DFT results

Barium substituting for rubidium (Ba_{Rb}) in Rb-K-Bi compound RbK2Bi (Fm-3m) (1 out of 8) was studied in HSEsol, where its calculated widest gap near the Fermi level equals 0.417 eV and its largest spin moment on one atom equals 0.010 μB.

A (100)-oriented surface of yttrium iron iridium silicide YFeIrSi2 (I-4m2) (8.0-Å-thick slab) was studied in PBEsol, where its net magnetic moment equals 0.15 μB/atom.

Within PBEsol, Sb substituting for Ge in La3Pt3Ge (P-1) (1 in 4) is found to have a lattice constant a of 4.254 Å, a lattice constant b of 5.922 Å, a lattice constant c of 14.11 Å, a mean distance from the doped site to its 4 nearest neighbours of 2.775 Å and a change in volume per atom of 1.380 %.

Within MACE-MPA-0 (machine-learned potential), mercury substituting for silver (Hg_{Ag}) in Ag2PRbS2Se2 (C2) (1 out of 8) is found to have a substitution energy of 0.17 eV.

Within PBEsol, the hafnium zirconium nitride Hf2Zr2N3 (C2/m) is found to have a volume of 13.3 Å³/atom.

Germanium substituting for zinc (Ge_{Zn}) in spinel zinc gallium oxide (Fd-3m) (1 out of 4) was studied in HSE06 (remark: doubtful: it includes the strain energy of another functional's geometry), where its substitution energy equals 2.98 eV.

the silver manganese bromide AgMnBr3 (C2/m) was studied in HSE06, where its largest spin moment on one atom equals 4.675 μB.

Within rVV10, CePd2Al8 (C2/m) is found to have a density of states within about 0.4 eV of the Fermi level of 0.721 states/eV per atom, a spin polarisation near the Fermi level of 43.21 % and a largest spin moment on one atom of 0.640 μB.

Within LDA, a (10-10)-oriented surface of copper silicide Cu2Si (P-62m) (9.9-Å-thick slab) (remark: doubtful: it includes the strain energy of another functional's geometry) is found to have a surface energy of 1.40 J/m2.

Within vdW-DF3-opt2, a (10-10)-oriented surface of sodium iridium sulfide NaIrS2 (P-3m1) (12.6-Å-thick slab) is found to have an ionization energy of 4.74 eV.

Within r²SCAN, the (110) surface of Nb2FePd (P4/mmm) (7.9 Å film) is found to have a work function of 4.12 eV.

Molybdenum substituting for chromium (Mo_{Cr}) in Ta-Cr compound TaCr2 (Fd-3m) (1 out of 16) was studied in HSE06, where its substitution energy equals -0.67 eV.

A (110)-oriented surface of scandium orthoniobate (ScNbO4) (C2/m) (11.1-Å-thick slab) was studied in HSE06, where its surface energy equals 0.70 J/m2.

Gallium substituting for indium (Ga_{In}) (site 2 of 2) in potassium indium bromide KInBr3 (P-3) (1 out of 8) was studied in SevenNet-0 (machine-learned potential), where its substitution energy equals 0.06 eV.

Within LDA, a (11-20)-oriented surface of magnesium lanthanum nickel phosphide MgLaNi2P2 (P-3m1) (4.0-Å-thick slab) is found to have a density of states within about 0.2 eV of the Fermi level of 0.564 states/eV per atom.

Within r2SCAN+rVV10, an ultrathin sheet of platinum tin niobium sulfide PtSn2Nb2S10 (Cm) (1L) is found to have an ionization energy of 5.83 eV.

Within PBEsol+D3(BJ), BiNSr3 (P63/mmc) (remark: doubtful: it includes the strain energy of another functional's geometry) is found to have a formation energy of -1.19 eV/atom.

A (110)-oriented surface of Ta-Nb compound Ta3Nb4 (I4/mmm) (9.3-Å-thick slab) was studied in r²SCAN, where its mean distance to the nearest neighbour equals 2.760 Å, its distance between the film's outermost nuclei equals 6.873 Å and its shortest distance between two atoms equals 2.728 Å.

Within r²SCAN, the Zr-Co-Pd-Al compound Zr3Co2PdAl3 (P31m) is found to have a density of states within about 0.4 eV of the Fermi level of 0.537 states/eV per atom.

the zirconium tantalum carbide ZrTa5C6 (Cmmm) was studied in r²SCAN, where its formation energy equals -0.78 eV/atom.

A (110) film of Ba2SrZn (about 8 Å thick, with Ca for the outermost Ba) was studied in vdW-DF2, where its density of states within about 0.2 eV of the Fermi level equals 1.336 states/eV per atom.

Within PET-OMAD-S (machine-learned potential), a (100)-oriented surface of Ca-Ag-In compound Ca2Ag3In2 (C2/m) (5.1-Å-thick slab) is found to have a surface energy of 0.66 J/m2.

A (010)-oriented surface of niobium titanium carbide NbTi5C6 (C2/m) (4.6-Å-thick slab) was studied in HSE06, where its density of states within about 0.2 eV of the Fermi level equals 0.426 states/eV per atom.

Within PET-OMAD-S (machine-learned potential), a neutral vacancy on the sulfur sublattice (V_{S}) (site 3 of 5) in Pb5S5SeSn (Pm) (supercell size: 24 atoms, reference: pure elements) is found to have a formation energy of 2.05 eV.

Ti5AlPb2 (I4/mcm) was studied in HSE06 (remark: doubtful: it includes the strain energy of another functional's geometry), where its formation energy equals -0.20 eV/atom.

Arsenic substituting for tellurium (As_{Te}) (site 2 of 4) in Hg2STe2Zn (Cm) (with 25% arsenic) was studied in r²SCAN, where its lattice constant a equals 14.53 Å, its lattice constant b equals 4.273 Å, its lattice constant c equals 12.26 Å, its mean distance from the doped site to its 4 nearest neighbours equals 2.554 Å and its change in volume per atom equals -4.662 %.

Within PET-MAD-S 1.6 (machine-learned potential), the MgSe4SiTl2(100) surface (I-42m) (4.0-Å-thick slab) is found to have a surface energy of 0.25 J/m2.

A neutral vacancy on the germanium sublattice (V_{Ge}) (site 11 of 11) in ordered Sn0.3125Ge0.6875 (P1) (48-atom supercell) was studied in r²SCAN (remark: doubtful), where its density of states within about 0.4 eV of the Fermi level equals 0.165 states/eV per atom.

the magnesium indium bromide MgInBr3 (Pnma) was studied in LDA (remark: doubtful: it includes the strain energy of another functional's geometry), where its formation energy equals -1.42 eV/atom.

Within PBEsol, a (0001)-oriented surface of Co-Al compound Co3Al4 (R-3m) (12.8-Å-thick slab) is found to have a surface energy of 1.86 J/m2.

A (110)-oriented surface of Ca-La-Zn compound CaLaZn (I4mm) (10.2-Å-thick slab) was studied in SG4 (remark: doubtful: it includes the strain energy of another functional's geometry), where its surface energy equals 0.79 J/m2.

Heusler AlMnRh2 was studied in WC, where its density of states within about 0.4 eV of the Fermi level equals 0.574 states/eV per atom, its spin polarisation near the Fermi level equals 80.21 % and its largest spin moment on one atom equals 3.343 μB.